interstitial hydrogen in amorphous InGaZnO<sub>4</sub> quenched at 3 K/ps (168-atom sample no. 2) was studied in DD-PBE0 + transition-state theory with r2SCAN prefactors (remark: a learned potential made the glass; the activation energy is too high, to judge by measurements), where its log10 of the defect diffusion coefficient in cm²/s for charge state +1 at 100 °C equals -19.1, its log10 of the defect diffusion coefficient in cm²/s for charge state +1 at 200 °C equals -15.2, its log10 of the defect diffusion coefficient in cm²/s for charge state +1 at 300 °C equals -12.7 and its log10 of the defect diffusion coefficient in cm²/s for charge state +1 at 400 °C equals -11.0.
missing oxygen atom in the amorphous Ga<sub>2</sub>O<sub>3</sub> network (180-atom sample no. 3) was studied in r2SCAN + transition-state theory (remark: a learned potential made the glass; not checked against measurements), where its log10 of the defect diffusion coefficient in cm²/s for charge state +2 at 100 °C equals -22.6, its log10 of the defect diffusion coefficient in cm²/s for charge state +2 at 200 °C equals -18.3, its log10 of the defect diffusion coefficient in cm²/s for charge state +2 at 300 °C equals -15.5 and its log10 of the defect diffusion coefficient in cm²/s for charge state +2 at 400 °C equals -13.5.
Within DD-PBE0 + transition-state theory with r2SCAN prefactors, H_i defect in amorphous In-Ga oxide, cation ratio In:Ga = 1:5 (180-atom sample no. 7) (remark: a learned potential made the glass; the activation energy is too high, to judge by measurements) is found to have a lg(D / cm² s⁻¹) at 100 °C, Fermi level at E<sub>C</sub>, with trapping at charge -1 of -21.5, a lg(D / cm² s⁻¹) at 200 °C, Fermi level at E<sub>C</sub>, with trapping at charge -1 of -17.2, a lg(D / cm² s⁻¹) at 300 °C, Fermi level at E<sub>C</sub>, with trapping at charge -1 of -14.3 and a lg(D / cm² s⁻¹) at 400 °C, Fermi level at E<sub>C</sub>, with trapping at charge -1 of -12.3.
interstitial H in amorphous Ga-Zn oxide (Ga:Zn = 2:1) (168-atom sample no. 2) was studied in r2SCAN + transition-state theory (remark: a learned potential made the glass; the activation energy is too high, to judge by measurements), where its lg(D / cm² s⁻¹) at 100 °C, Fermi level at E<sub>C</sub>, with trapping at charge -1 equals -16.3, its lg(D / cm² s⁻¹) at 200 °C, Fermi level at E<sub>C</sub>, with trapping at charge -1 equals -13.2, its lg(D / cm² s⁻¹) at 300 °C, Fermi level at E<sub>C</sub>, with trapping at charge -1 equals -11.2 and its lg(D / cm² s⁻¹) at 400 °C, Fermi level at E<sub>C</sub>, with trapping at charge -1 equals -9.8.
hydrogen interstitial (H_i) in a-In-Ga-Zn-O with In:Ga:Zn = 10:1:1 (177-atom sample no. 7) was studied in HSE06 + transition-state theory with r2SCAN prefactors (remark: a learned potential made the glass; the activation energy is too high, to judge by measurements), where its log10 of the defect diffusion coefficient in cm²/s for charge state +1 at 100 °C equals -18.4, its log10 of the defect diffusion coefficient in cm²/s for charge state +1 at 200 °C equals -14.5, its log10 of the defect diffusion coefficient in cm²/s for charge state +1 at 300 °C equals -12.1 and its log10 of the defect diffusion coefficient in cm²/s for charge state +1 at 400 °C equals -10.4.
Within HSE06 + transition-state theory with r2SCAN prefactors, hydrogen interstitial (H_i) in a-In-Ga-Zn-O with In:Ga:Zn = 1:3:2 (168-atom sample no. 4) (remark: a learned potential made the glass; the activation energy is too high, to judge by measurements) is found to have a lg(D / cm² s⁻¹) at 100 °C, Fermi level at E<sub>C</sub>, with trapping at charge -1 of -18.3, a lg(D / cm² s⁻¹) at 200 °C, Fermi level at E<sub>C</sub>, with trapping at charge -1 of -14.7, a lg(D / cm² s⁻¹) at 300 °C, Fermi level at E<sub>C</sub>, with trapping at charge -1 of -12.4 and a lg(D / cm² s⁻¹) at 400 °C, Fermi level at E<sub>C</sub>, with trapping at charge -1 of -10.8.
Within HSE06 + transition-state theory with r2SCAN prefactors, an O vacancy in amorphous In-Ga-Zn oxide (In:Ga:Zn = 2:1:3) (mean over samples) (remark: a learned potential made the glass; not checked against measurements) is found to have a lg(D / cm² s⁻¹) at 100 °C, Fermi level at E<sub>C</sub>, with trapping at charge 0 of -20.1, a lg(D / cm² s⁻¹) at 200 °C, Fermi level at E<sub>C</sub>, with trapping at charge 0 of -16.1, a lg(D / cm² s⁻¹) at 300 °C, Fermi level at E<sub>C</sub>, with trapping at charge 0 of -13.5 and a lg(D / cm² s⁻¹) at 400 °C, Fermi level at E<sub>C</sub>, with trapping at charge 0 of -11.7.